gaseous SiCl3(NiPr2)⁺, doublet, cation of: trichloro(diisopropylamino)silane by ωB97X-D3(BJ) → zero point energy (ZPE) 5.523 eV
gas-phase dissociative ionization e⁻ + GaH2(NMe2) → GaH2⁺ + NMe2 + 2 e⁻ by CCSD(T)//ωB97X-D3(BJ) (remark: not checked against measurements) → thermochemical reaction threshold ΔE(0 K) 10.57 eV
gallium monophosphide, Ga-site Au, net spin 3 μB at charge +1 and 2 μB at charge 0 by HISS (remark: the spin is unsure; this method missed its lab check) → E(+1/0) - E_VBM 0.15 eV, E_CBM - E(+1/0) 2.39 eV
reaction GeH(GeH3)(g) → Ge(GeH3)(g) + H(g) by r2SCAN-D4//ωB97X-D3(BJ) (remark: not checked against measurements) → bond dissociation energy D_0 2.81 eV
an adlayer of NbCp on Si-terminated NbSi2(10-12), 1.53 nm² cell by rev-vdW-DF2 (remark: the surface itself rearranges) → surface work function at 2.0 adsorbates/nm² 3.96 eV, average net Bader charge on each adsorbate at 2.0 nm^-2 0.57 e, surface work function at 2.6 adsorbates/nm² 3.92 eV, average net Bader charge on each adsorbate at 2.6 nm^-2 0.53 e, surface work function at 4.6 adsorbates/nm² 3.27 eV, average net Bader charge on each adsorbate at 4.6 nm^-2 0.38 e
the Σ5 (430)/(100)[001] asymmetric tilt grain boundary in fcc Ag by r2SCAN → largest cavity radius, center to nearest nucleus 2.28 Å
W in place of one Co atom 0.7 Å below the Si-terminated CoSi2(111) surface by rev-vdW-DF2 → height h of W above the top atoms of the bare surface -0.39 Å, deviation of the tungsten atom from the regular lattice position 0.30 Å, nearest W–Si separation 2.52 Å, Bader charge of the tungsten atom 0.09 e, maximum displacement of the host atoms 0.50 Å
initially adsorbate-free Cu(111) slab with F added at an areal density of 1.5 nm⁻², recoil ejection of Cu from the surface, kick along the outward normal to the Cu atom, which has 9 Cu-Cu and 1 Cu-F bonds to the surface and lies 1.40 Å below the highest atom, 0.66 nm² cell at 0 K, one trajectory after a recoil of 5.706 eV by r2SCAN molecular dynamics (remark: may be off, as the trajectory didn't conserve energy well) → perpendicular kinetic energy E⊥ of Cu at 121.97 fs 0.95 eV, perpendicular kinetic energy E⊥ of Cu at 154.66 fs 0.71 eV
cyclo[C(CHC)CH(O)CHCHCHCH] adsorbed on Ru(10-11) by RPBE//rev-vdW-DF2 (remark: the same calculation in rev-vdW-DF2 missed its lab check) → reaction energy to form it from the gases CH4, H2O and H2 9.79 eV
Si0.5Ge0.5(100)-(2×1), with one H on each dimer atom, aniline adsorbed, 1.22 nm² cell by r2SCAN+rVV10 (remark: one random arrangement of the alloy) → shortest distance from the molecule's C to the surface's H 2.64 Å
the Σ57 (558)[1-10] symmetric tilt grain boundary in bcc Ta by r2SCAN (remark: this method missed its lab check; may depend on the cell's size) → GB energy 1.055 J m-2, excess volume per unit interface area 0.06 Å
aqueous cleavage of the Si-H bond of Si(BH3⁻)(SiH3)(OH)-H (a cluster model of silicon with boron) by HF, 3 further explicit waters, etchant at 1 mol/L, associative path by r2SCAN-D4/SMD//B3LYP-D4 (remark: this method missed its lab check; the change with temperature is unreliable) → log10 of the pseudo-first-order Eyring rate constant per bond in s⁻¹ at 80 °C and 1 mol/L etchant -2.6
amorphous oxide of In and Ga in the atomic ratio 1:1, In atom (neighbours O at 2.12, 2.14, 2.22, 2.26, 2.29 and 2.40 Å; nearest metal In at 3.08 Å; 4.91 Å from the defect) at an O vacancy (charge +1; the missing O was bonded to 1 In and 2 Ga; nearest metals Ga at 1.7 Å, Ga at 1.8 Å, In at 2.5 Å, In at 3.5 Å and In at 3.8 Å) by r2SCAN (remark: a learned potential made the glass; this form is never the stable one in HSE06) → s-orbital spin population in the atom's PAW sphere 0.005 electrons, atomic p spin population (PAW sphere) 0.002 electrons, d-projected spin population within the atomic PAW sphere 0.001 electrons
neutral H atom interacting with a neutral Sb atom in vacuum, lowest electronic state found, relative to the separate atoms by scalar-relativistic MP2 (remark: not checked against measurements) → pair interaction energy at an interatomic distance of 0.25 Å 675.4 eV, pair interaction energy at an interatomic distance of 0.3 Å 456.6 eV, pair interaction energy at an interatomic distance of 0.35 Å 316.0 eV, pair interaction energy at an interatomic distance of 0.4 Å 223.8 eV, pair interaction energy at an interatomic distance of 0.45 Å 162.5 eV, pair interaction energy at an interatomic distance of 0.5 Å 120.8 eV
the reaction SiCl3N(C(CH3)(NCH3))(CH3)* → Me-amd* + SiCl3* on Si-terminated IrSi(011) (axes b < a < c), Me-amd: N,N'-dimethylacetamidinate by harmonic transition-state theory on RPBE//rev-vdW-DF2 (remark: only an estimate, as no saddle converged) → log₁₀(k_−1/s⁻¹), reverse step, per site with θ = 1 for each reacting adsorbate, T = 300 °C -9.1, log10 of the fraction of gas-phase collisions with the surface that lead to reaction at 300 °C -16.9
dried amorphous SiO2, with strained, exposed Si and 1.4 free OH per nm², C atom (bonded to 2 H and 2 C; C-C 1.52 to 1.54 Å) of intact adsorbed BuPO3H2, coverage 0.69 per nm² by PBEsol ΔSCF on r2SCAN+rVV10 geometries (remark: its lab check passed, but had no case like this; one small patch, and a learned potential made the glass; the surface is metastable, as it has a lower form; at best metastable, as a reacted form is lower) → C 1s core ionization energy (relative to the vacuum level of the surface with no adsorbate, calibrated using one experimental peak) 291.33 eV
bare monoclinic HfO2(-111), surface Hf atom (bonded to 6 O, and to F of the adsorbate; 0.9 Å below the adsorbate-free surface's top heavy atom; one of 3 alike) beside reacted F2 (split into 2 × F (on Hf)), coverage 0.76 per nm² by HSE06 ΔSCF on r2SCAN+rVV10 geometries (remark: its lab check passed, but had no case like this; its calibration, in a metal, may not carry over; other products may be lower; less sure for a transition metal in a compound) → Hf 4f7/2 core ionization energy (relative to the vacuum level of the surface with no adsorbate, calibrated using one experimental peak) 21.53 eV
beta-trisilicon tetranitride in P63/m, interstitial H atom by r2SCAN with HSE06 band edges (remark: a lower state may be missing) → most positive thermodynamically stable charge state 1 e, lower limit of the stable charge states -1 e
wurtzite AlN with Ca on 33.3% of the cation sites and Ta on 16.7% of the cation sites, stress-free, one quasi-random Al24Ca16Ta8N48 cell by LDA → open-circuit LA velocity along c, vL^D 5.73 km s⁻¹
gaseous CCl2I2⁺, doublet, rearranged, cation of: dichlorodiiodomethane by ωB97X-D3(BJ) → Hirshfeld charge q(C) -0.02 e, partial charge per Cl atom (Hirshfeld) 0.10 e, partial charge per I atom (Hirshfeld) 0.41 e, Hirshfeld spin density on C 0.03, Hirshfeld ρs per Cl atom 0.00, Hirshfeld ρs per I atom 0.49
a 5-atom Cu cluster on Si(111), with one CH3 on each top Si atom, lowest form found, unreacted with the surface by PBEsol (remark: the same calculation in r2SCAN+rVV10 missed its lab check; an atom lies within the surface; may include a change of the surface itself; includes the cost of raising sunken adatoms to the surface; a cluster changed between flat and heaped in this method; the flat form may be barely stable, or a saddle) → cluster binding energy per atom vs. separated adatoms on the surface (positive = bound) -0.53 eV, adatom detachment energy (one atom, final state an isolated adatom) -0.12 eV
amorphous oxide of In and Zn in the atomic ratio 2:1, O atom (neighbours In at 2.11 Å (which has 4 O), In at 2.16 Å (6 O), In at 2.17 Å (5 O), In at 2.33 Å (6 O); 2.71 Å from the defect) at interstitial H (charge -1; as H on metal; nearest metals In at 1.8 Å, In at 2.1 Å, In at 2.7 Å, Zn at 3.1 Å and Zn at 3.4 Å) by HSE06 ΔSCF on r2SCAN geometries (remark: not checked against measurements; a learned potential made the glass; usually not the lowest form at this charge; without the cell's charged background, about 0.2 eV higher per unit of positive charge) → O 1s core-level binding energy shift relative to the O average in the defect-free film 0.11 eV
one Rh adatom on free-standing monolayer h-BN with a four-atom hole (one N and its three neighbours) whose 6 rim atoms each carry one H, where it lands, in a periodic sheet of 74 atoms by r2SCAN+rVV10 → E_HOMO − E_vac (atom side) -4.25 eV, E_LUMO vs. vacuum level on the side with the atom -2.96 eV
gas-phase dissociation RuCpH(CO)2⁻ → RuCp(CO)2 + H⁻ by ωB97M-V//ωB97X-D3(BJ) (remark: not checked against measurements; the ion is at best metastable; a dipole-bound anion wouldn't show in this basis) → energy of dissociation at 0 K 2.33 eV